With BEEF-vdW, we obtain for trigonal Fe₅Pb (P3̄m1, No. 164) a magnetization M of 2.0 Bohr magnetons per atom.

With vdW-DF-cx, we obtain for tetragonal Ti₃Co₅ (P4/mmm, No. 123) a magnetization M of 0.6 Bohr magnetons per atom.